First-principles data

With r2SCAN, we obtain for Li2ZnO2 [P42/nmc] a CBM effective mass of 0.43 m_e.

With r²SCAN+rVV10, we obtain for ScAl3C3 [P63/mmc] a CBM effective mass of 0.39 m_e.

With r2SCAN, we obtain for LiBiOBr2 [P4/nmm] a CBM effective mass of 0.39 m_e.

Calculations on Li2SnO3 [C2/c] with r2SCAN yield a CBM effective mass of 0.40 m_e.

Calculations on β-GaS [P63/mmc] with r²SCAN+rVV10 yield a CBM effective mass of 0.53 m_e.

Calculations on ordered Cs0.5Rb0.5SnBr3 [Amm2] with r²SCAN+rVV10 yield a CBM effective mass of 0.18 m_e.

With r2SCAN, we obtain for Li2BiSeBr3 [R3m] a CBM effective mass of 0.38 m_e.

With r2SCAN, we obtain for TlHF2 [I4/mcm] a CBM effective mass of 0.48 m_e.